We ran r2SCAN on tetragonal LaAu2Sn2 [No. 129] and found that its electrons per atom (filled shells, Sn 5s) is 1.5, its band centre from the Fermi level (filled shells, Sn 5s) is -7.68 eV, its electrons per atom (filled shells, Sn 5p) is 2.9 and its band centre from the Fermi level (filled shells, Sn 5p) is -3.34 eV.
We ran r2SCAN+rVV10 on monoclinic C23H13NO2 [No. 11] and found that its electrons per atom (filled shells, N 2p) is 3.5 and its band centre from the valence band top (filled shells, N 2p) is -3.47 eV.
When monoclinic Ca6P2NBr3 [No. 12] is calculated with r2SCAN+rVV10, the electrons per atom (filled shells, P 3p) is 5.0, the band centre from the valence band top (filled shells, P 3p) is -0.70 eV, the electrons per atom (filled shells, N 2p) is 4.9, the band centre from the valence band top (filled shells, N 2p) is -0.98 eV, the electrons per atom (filled shells, Br 4p) is 5.7 and the band centre from the valence band top (filled shells, Br 4p) is -4.37 eV.
When K2Sc2HfS6 [C2/m] is calculated with r2SCAN, the electrons per atom (filled shells, K 3p) is 6.0, the band centre from the valence band top (filled shells, K 3p) is -13.28 eV, the electrons per atom (filled shells, Sc 3d) is 1.6, the electrons per atom (filled shells, Hf 5d) is 2.6, the electrons per atom (filled shells, S 3p) is 4.9 and the band centre from the valence band top (filled shells, S 3p) is -2.01 eV.
When orthorhombic PdInGa [No. 62] is calculated with r2SCAN, the electrons per atom (filled shells, Pd 4d) is 9.3, the band centre from the Fermi level (filled shells, Pd 4d) is -3.84 eV, the electrons per atom (filled shells, In 5s) is 1.1, the band centre from the Fermi level (filled shells, In 5s) is -5.64 eV, the electrons per atom (filled shells, In 5p) is 1.8 and the band centre from the Fermi level (filled shells, In 5p) is -3.98 eV.
When hexagonal Ac(OH)3 [No. 176] is calculated with r2SCAN, the electrons per atom (filled shells, H 1s) is 0.3 and the band centre from the valence band top (filled shells, H 1s) is -4.94 eV.
When monoclinic TlAsP2Se6 [No. 4] is calculated with r2SCAN+rVV10, the electrons per atom (filled shells, Tl 6s) is 1.9, the band centre from the valence band top (filled shells, Tl 6s) is -4.05 eV, the electrons per atom (filled shells, Tl 6p) is 1.0, the electrons per atom (filled shells, As 4s) is 1.9, the band centre from the valence band top (filled shells, As 4s) is -10.49 eV and the electrons per atom (filled shells, As 4p) is 2.8.
We ran r2SCAN+rVV10 on Ba2BiTe [Cmcm] and found that its electrons per atom (filled shells, Te 5s) is 1.9, its band centre from the Fermi level (filled shells, Te 5s) is -10.96 eV, its electrons per atom (filled shells, Te 5p) is 5.4 and its band centre from the Fermi level (filled shells, Te 5p) is -2.65 eV.
When monoclinic PbSiH2F8 [No. 12] is calculated with r2SCAN+rVV10, the electrons per atom (filled shells, H 1s) is 0.3, the band centre from the valence band top (filled shells, H 1s) is -6.36 eV, the electrons per atom (filled shells, F 2p) is 5.6 and the band centre from the valence band top (filled shells, F 2p) is -2.53 eV.
When cubic NaRa2NpO6 [No. 225] is calculated with r2SCAN, the electrons per atom (filled shells, Np 6d) is 1.9, the band centre from the valence band top (filled shells, Np 6d) is -3.08 eV, the electrons per atom (filled shells, Np 5f) is 3.5, the band centre from the valence band top (filled shells, Np 5f) is -1.96 eV, the electrons per atom (filled shells, O 2p) is 4.8 and the band centre from the valence band top (filled shells, O 2p) is -1.81 eV.
We ran r2SCAN+rVV10 on monoclinic In2ThSnTe4 [No. 10] and found that its electrons per atom (filled shells, Sn 5s) is 1.9, its band centre from the valence band top (filled shells, Sn 5s) is -6.33 eV, its electrons per atom (filled shells, Sn 5p) is 1.9, its electrons per atom (filled shells, Te 5s) is 1.7, its band centre from the valence band top (filled shells, Te 5s) is -11.48 eV and its electrons per atom (filled shells, Te 5p) is 4.3.
We ran r2SCAN on hexagonal Mg5Rh2 [No. 194] and found that its electrons per atom (filled shells, Rh 4d) is 9.0 and its band centre from the Fermi level (filled shells, Rh 4d) is -2.08 eV.